compound & space group & case & functional & result \\
\hline
Sc$_3$As$_2$Se & P6$_3$/mmc & ε_[0001] = -1.5%, uniaxial & PET-OMat-S (machine-learned potential) & elastic strain energy 1.643 meV/atom; uniaxial tensile stress (negative in compression) -1.687 GPa \\
FeRuTiGe & F$\bar{4}$3m & - & PBEsol & volume 12.8 Å³/atom \\
ordered AlAs$_{0.875}$Sb$_{0.125}$ & R3 & - & PBEsol & bulk modulus B 69 GPa \\
PbMg$_2$S$_3$ & P$\bar{3}$m1 & - & SCAN & hole effective mass (harmonic mean over directions) 0.418 m₀ \\